Simulation summary

Rh (fcc) sigma-9 (114)[1-10] symmetric tilt boundary containing Ru (solute coverage of one atom per 1.23 nm²) was studied in RPBE (remark: the same calculation in r2SCAN missed its lab check), where its segregation energy from a substitutional site in bulk Rh (negative if bound) (most stable site) equals -0.04 eV.